Computed values

Compound	System	Functional	Remark	Result
gas-phase ligand exchange between Ta(CH3)3Cl2 and AlH3 to form TaH(CH3)2Cl2 and AlH2(CH3)	-	ωB97M-V//ωB97X-D3(BJ)	-	transmission coefficient κ (Eckart tunneling, highest TS, 100 °C) 1; transmission coefficient κ (Eckart tunneling, highest TS, 200 °C) 1; transmission coefficient κ (Eckart tunneling, highest TS, 300 °C) 1; transmission coefficient κ (Eckart tunneling, highest TS, 400 °C) 1
the gas-phase oxidative addition NiCl2 + Si2H6 → Ni(SiH3)2Cl2	-	ωB97M-V//ωB97X-D3(BJ)	spin-contaminated	Eckart tunnelling correction κ at 100 °C for the highest transition state in the singlet channel 1; Eckart tunnelling correction κ at 200 °C for the highest transition state in the singlet channel 1; Eckart tunnelling correction κ at 300 °C for the highest transition state in the singlet channel 1; Eckart tunnelling correction κ at 400 °C for the highest transition state in the singlet channel 1
gas-phase silylation Ru(C2H5)Cp(CO)2 + Si2H6 → Ru(SiH3)Cp(CO)2 + SiH3CH2CH3	-	ωB97M-V//ωB97X-D3(BJ)	-	transmission coefficient κ (Eckart tunneling, highest TS, 100 °C) 1; transmission coefficient κ (Eckart tunneling, highest TS, 200 °C) 1; transmission coefficient κ (Eckart tunneling, highest TS, 300 °C) 1; transmission coefficient κ (Eckart tunneling, highest TS, 400 °C) 1
gas-phase ligand-transfer reaction between MoO2F2 and SiH3N(CH3)2 that yields MoO2(N(CH3)2)F and SiH3F	-	ωB97M-V//ωB97X-D3(BJ)	-	transmission coefficient κ (Eckart tunneling, highest TS, 100 °C) 1; transmission coefficient κ (Eckart tunneling, highest TS, 200 °C) 1; transmission coefficient κ (Eckart tunneling, highest TS, 300 °C) 1; transmission coefficient κ (Eckart tunneling, highest TS, 400 °C) 1
addition MoO2Br2(g) + SiH2Cl2(g) → MoO(SiH2ClO)Br2Cl(g)	-	ωB97M-V//ωB97X-D3(BJ)	-	transmission coefficient κ (Eckart tunneling, highest TS, 100 °C) 1; transmission coefficient κ (Eckart tunneling, highest TS, 200 °C) 1; transmission coefficient κ (Eckart tunneling, highest TS, 300 °C) 1; transmission coefficient κ (Eckart tunneling, highest TS, 400 °C) 1
gas-phase ligand exchange Pt(acac)2 + Si2H6 → PtH(acac) + CH3C(O)CHC(CH3)OSiH2SiH3	acac: acetylacetonate	ωB97M-V//ωB97X-D3(BJ)	-	transmission coefficient κ (Eckart tunneling, highest TS, 100 °C) 1; transmission coefficient κ (Eckart tunneling, highest TS, 200 °C) 1; transmission coefficient κ (Eckart tunneling, highest TS, 300 °C) 1; transmission coefficient κ (Eckart tunneling, highest TS, 400 °C) 1
the gas-phase reaction HfCpCl3 + Si(OH)(OSiH3)3 → Hf(OSi(OSiH3)3)CpCl2 + HCl	second reactant: a molecular model of a lone silanol; surface modeled: silica	ωB97M-V//ωB97X-D3(BJ)	-	transmission coefficient κ (Eckart tunneling, highest TS, 100 °C) 1; transmission coefficient κ (Eckart tunneling, highest TS, 200 °C) 1; transmission coefficient κ (Eckart tunneling, highest TS, 300 °C) 1; transmission coefficient κ (Eckart tunneling, highest TS, 400 °C) 1
gas-phase abstraction WH2Cp2 + NH2 → WHCp2 + NH3	-	ωB97M-V//ωB97X-D3(BJ)	-	transmission coefficient κ (Eckart tunneling, highest TS, 100 °C) 1; transmission coefficient κ (Eckart tunneling, highest TS, 200 °C) 1; transmission coefficient κ (Eckart tunneling, highest TS, 300 °C) 1; transmission coefficient κ (Eckart tunneling, highest TS, 400 °C) 1
gas-phase reaction SiCl(CH3)3 + cyclo[NHSiH2NHSiH2] → Si(CH3)3(NHSiH2NHSiH2Cl)	second reactant: a molecular model of a silazane ring of two Si; surface modeled: silicon nitride	ωB97M-V//ωB97X-D3(BJ)	-	transmission coefficient κ (Eckart tunneling, highest TS, 100 °C) 1; transmission coefficient κ (Eckart tunneling, highest TS, 200 °C) 1; transmission coefficient κ (Eckart tunneling, highest TS, 300 °C) 1; transmission coefficient κ (Eckart tunneling, highest TS, 400 °C) 1
the gas-phase reaction Si(CH3)3(N(CH3)2) + Si(NH2)(OSiH3)3 → Si(CH3)3(NH2) + Si(OSiH3)3(N(CH3)2)	second reactant: a molecular model of an amino group on oxide; surface modeled: silicon oxynitride	ωB97M-V//ωB97X-D3(BJ)	-	transmission coefficient κ (Eckart tunneling, highest TS, 100 °C) 1; transmission coefficient κ (Eckart tunneling, highest TS, 200 °C) 1; transmission coefficient κ (Eckart tunneling, highest TS, 300 °C) 1; transmission coefficient κ (Eckart tunneling, highest TS, 400 °C) 1
the gas-phase reaction Ru(C2H5)Cp(CO)2 + cyclo[CH2SiH2CH2SiH2] → Ru(CH2SiH2CH2SiH2CH2CH3)Cp(CO)2	second reactant: a molecular model of a carbosilane ring of two Si; surface modeled: a low-k organosilicate	ωB97M-V//ωB97X-D3(BJ)	-	transmission coefficient κ (Eckart tunneling, highest TS, 100 °C) 1; transmission coefficient κ (Eckart tunneling, highest TS, 200 °C) 1; transmission coefficient κ (Eckart tunneling, highest TS, 300 °C) 1; transmission coefficient κ (Eckart tunneling, highest TS, 400 °C) 1
abstraction reaction ScBr3 + H → ScBr2 + HBr in the gas phase	-	ωB97M-V//ωB97X-D3(BJ)	-	transmission coefficient κ (Eckart tunneling, highest TS, 100 °C) 1; transmission coefficient κ (Eckart tunneling, highest TS, 200 °C) 1; transmission coefficient κ (Eckart tunneling, highest TS, 300 °C) 1; transmission coefficient κ (Eckart tunneling, highest TS, 400 °C) 1
gas-phase reaction SiCl4 + HN(CH3)2 → SiCl3N(CH3)2 + HCl	-	ωB97M-V//ωB97X-D3(BJ)	-	transmission coefficient κ (Eckart tunneling, highest TS, 100 °C) 1; transmission coefficient κ (Eckart tunneling, highest TS, 200 °C) 1; transmission coefficient κ (Eckart tunneling, highest TS, 300 °C) 1; transmission coefficient κ (Eckart tunneling, highest TS, 400 °C) 1
gas-phase protolysis Ru(EtCp)(dmpd) + HCl → Ru(EtCp)Cl + Hdmpd	Hdmpd: 2,4-dimethyl-1,3-pentadiene, dmpd: 2,4-dimethylpentadienyl	ωB97M-V//ωB97X-D3(BJ)	-	transmission coefficient κ (Eckart tunneling, highest TS, 100 °C) 1; transmission coefficient κ (Eckart tunneling, highest TS, 200 °C) 1; transmission coefficient κ (Eckart tunneling, highest TS, 300 °C) 1; transmission coefficient κ (Eckart tunneling, highest TS, 400 °C) 1
the gas-phase ligand exchange SiH(CH3)3 + BH3 → SiH2(CH3)2 + BH2CH3	-	ωB97M-V//ωB97X-D3(BJ)	-	transmission coefficient κ (Eckart tunneling, highest TS, 100 °C) 1; transmission coefficient κ (Eckart tunneling, highest TS, 200 °C) 1; transmission coefficient κ (Eckart tunneling, highest TS, 300 °C) 1; transmission coefficient κ (Eckart tunneling, highest TS, 400 °C) 1
the gas-phase ligand exchange Cu(acac)2 + SiH2Cl2 → CuH(acac) + SiHCl2OC(CH3)(CHC(CH3)(O))	acac: acetylacetonate	ωB97M-V//ωB97X-D3(BJ)	-	transmission coefficient κ (Eckart tunneling, highest TS, 100 °C) 1; transmission coefficient κ (Eckart tunneling, highest TS, 200 °C) 1; transmission coefficient κ (Eckart tunneling, highest TS, 300 °C) 1; transmission coefficient κ (Eckart tunneling, highest TS, 400 °C) 1
gas-phase reaction MoOCl4 + SiH3OH → Mo(OSiH3)(OH)Cl4	second reactant: a molecular model of a lone silanol, in its smallest model; surface modeled: silica	ωB97M-V//ωB97X-D3(BJ) (ωB97X-V for some structures)	-	transmission coefficient κ (Eckart tunneling, highest TS, 100 °C) 2.8; transmission coefficient κ (Eckart tunneling, highest TS, 200 °C) 1.8; transmission coefficient κ (Eckart tunneling, highest TS, 300 °C) 1.5; transmission coefficient κ (Eckart tunneling, highest TS, 400 °C) 1.3
oxidative addition Ru(CH2CHCH2)2(g) + SiH2Cl2(g) → RuH(CH2CHCH2)2(SiHCl2)(g)	-	ωB97M-V//ωB97X-D3(BJ)	-	transmission coefficient κ (Eckart tunneling, highest TS, 100 °C) 1; transmission coefficient κ (Eckart tunneling, highest TS, 200 °C) 1; transmission coefficient κ (Eckart tunneling, highest TS, 300 °C) 1; transmission coefficient κ (Eckart tunneling, highest TS, 400 °C) 1
gas-phase reaction CH3CH2SH + Si(NH2)4 → NH3 + Si(NH2)3(SCH2CH3)	second reactant: a molecular model of an amino group; surface modeled: silicon nitride	ωB97M-V//ωB97X-D3(BJ)	-	transmission coefficient κ (Eckart tunneling, highest TS, 100 °C) 1; transmission coefficient κ (Eckart tunneling, highest TS, 200 °C) 1; transmission coefficient κ (Eckart tunneling, highest TS, 300 °C) 1; transmission coefficient κ (Eckart tunneling, highest TS, 400 °C) 1
gas-phase reaction WF6 + Si(NH2)(OSiH3)3 → W(NHSi(OSiH3)3)F5 + HF	second reactant: a molecular model of an amino group on oxide; surface modeled: silicon oxynitride	ωB97M-V//ωB97X-D3(BJ)	-	transmission coefficient κ (Eckart tunneling, highest TS, 100 °C) 1; transmission coefficient κ (Eckart tunneling, highest TS, 200 °C) 1; transmission coefficient κ (Eckart tunneling, highest TS, 300 °C) 1; transmission coefficient κ (Eckart tunneling, highest TS, 400 °C) 1
gas-phase ligand exchange SiH3N(CH3)2 + AlH(CH3)2 → SiH4 + Al(N(CH3)2)(CH3)2	-	ωB97M-V//ωB97X-D3(BJ)	-	transmission coefficient κ (Eckart tunneling, highest TS, 100 °C) 1; transmission coefficient κ (Eckart tunneling, highest TS, 200 °C) 1; transmission coefficient κ (Eckart tunneling, highest TS, 300 °C) 1; transmission coefficient κ (Eckart tunneling, highest TS, 400 °C) 1
gas-phase reaction TiCl4 + C6H5OH → Ti(OC6H5)Cl3 + HCl	second reactant: a molecular model of a phenolic hydroxyl; surface modeled: an oxidised carbon mask, or a resist	ωB97M-V//ωB97X-D3(BJ)	-	transmission coefficient κ (Eckart tunneling, highest TS, 100 °C) 1.7; transmission coefficient κ (Eckart tunneling, highest TS, 200 °C) 1.4; transmission coefficient κ (Eckart tunneling, highest TS, 300 °C) 1.3; transmission coefficient κ (Eckart tunneling, highest TS, 400 °C) 1.2
gas-phase protolysis Si(CH3)3(N(CH3)2) + HCl → SiCl(CH3)3 + HN(CH3)2	-	ωB97M-V//ωB97X-D3(BJ)	-	transmission coefficient κ (Eckart tunneling, highest TS, 100 °C) 1; transmission coefficient κ (Eckart tunneling, highest TS, 200 °C) 1; transmission coefficient κ (Eckart tunneling, highest TS, 300 °C) 1; transmission coefficient κ (Eckart tunneling, highest TS, 400 °C) 1
gas-phase reaction TaCl5 + N2H4 → Ta(NH2NH)Cl4 + HCl	-	ωB97M-V//ωB97X-D3(BJ)	-	transmission coefficient κ (Eckart tunneling, highest TS, 100 °C) 1; transmission coefficient κ (Eckart tunneling, highest TS, 200 °C) 1; transmission coefficient κ (Eckart tunneling, highest TS, 300 °C) 1; transmission coefficient κ (Eckart tunneling, highest TS, 400 °C) 1
gas-phase reaction MoOF4 + HI → MoOF3I + HF	-	ωB97M-V//ωB97X-D3(BJ)	-	transmission coefficient κ (Eckart tunneling, highest TS, 100 °C) 1.4; transmission coefficient κ (Eckart tunneling, highest TS, 200 °C) 1.2; transmission coefficient κ (Eckart tunneling, highest TS, 300 °C) 1.2; transmission coefficient κ (Eckart tunneling, highest TS, 400 °C) 1.1
gas-phase reaction Ga(C2H5)3 + CH3OH → Ga(C2H5)2(CH3O) + C2H6	-	ωB97M-V//ωB97X-D3(BJ)	-	transmission coefficient κ (Eckart tunneling, highest TS, 100 °C) 3.6; transmission coefficient κ (Eckart tunneling, highest TS, 200 °C) 2.2; transmission coefficient κ (Eckart tunneling, highest TS, 300 °C) 1.7; transmission coefficient κ (Eckart tunneling, highest TS, 400 °C) 1.5
gas-phase reaction HfCpCl3 + Si(NH2)4 → Hf(NH2)CpCl2 + SiCl(NH2)3	second reactant: a molecular model of an amino group; surface modeled: silicon nitride	ωB97M-V//ωB97X-D3(BJ)	another of the model's groups binds in the highest saddle, which may lie too low	transmission coefficient κ (Eckart tunneling, highest TS, 100 °C) 1; transmission coefficient κ (Eckart tunneling, highest TS, 200 °C) 1; transmission coefficient κ (Eckart tunneling, highest TS, 300 °C) 1; transmission coefficient κ (Eckart tunneling, highest TS, 400 °C) 1
gas-phase ligand exchange MoCp(CO)2(NO) + AlCl3 → MoCl(CO)2(NO) + AlCpCl2	-	ωB97M-V//ωB97X-D3(BJ)	-	transmission coefficient κ (Eckart tunneling, highest TS, 100 °C) 1; transmission coefficient κ (Eckart tunneling, highest TS, 200 °C) 1; transmission coefficient κ (Eckart tunneling, highest TS, 300 °C) 1; transmission coefficient κ (Eckart tunneling, highest TS, 400 °C) 1
the gas-phase oxidative addition PtCl2(CO)2 + SiH2Cl2 → PtH(SiHCl2)Cl2(CO)2	-	ωB97M-V//ωB97X-D3(BJ)	-	transmission coefficient κ (Eckart tunneling, highest TS, 100 °C) 1; transmission coefficient κ (Eckart tunneling, highest TS, 200 °C) 1; transmission coefficient κ (Eckart tunneling, highest TS, 300 °C) 1; transmission coefficient κ (Eckart tunneling, highest TS, 400 °C) 1
the gas-phase silylation HfCl4 + SiH2Cl2 → Hf(SiHCl2)Cl3 + HCl	-	ωB97M-V//ωB97X-D3(BJ)	-	transmission coefficient κ (Eckart tunneling, highest TS, 100 °C) 1.1; transmission coefficient κ (Eckart tunneling, highest TS, 200 °C) 1; transmission coefficient κ (Eckart tunneling, highest TS, 300 °C) 1; transmission coefficient κ (Eckart tunneling, highest TS, 400 °C) 1
SiH3N(CH3)2 + Al(C2H5)3 → SiH2(CH2CH3)(N(CH3)2) + AlH(C2H5)2 ligand-transfer reaction in the gas phase	-	ωB97M-V//ωB97X-D3(BJ)	-	transmission coefficient κ (Eckart tunneling, highest TS, 100 °C) 1; transmission coefficient κ (Eckart tunneling, highest TS, 200 °C) 1; transmission coefficient κ (Eckart tunneling, highest TS, 300 °C) 1; transmission coefficient κ (Eckart tunneling, highest TS, 400 °C) 1
oxidative addition RhCl(CO)(g) + N2H4(g) → Rh(NH2)2Cl(CO)(g)	-	ωB97M-V//ωB97X-D3(BJ)	-	κ_Eckart at 100 °C for the highest TS on the triplet path 1.9; κ_Eckart at 200 °C for the highest TS on the triplet path 1.4; κ_Eckart at 300 °C for the highest TS on the triplet path 1.3; κ_Eckart at 400 °C for the highest TS on the triplet path 1.2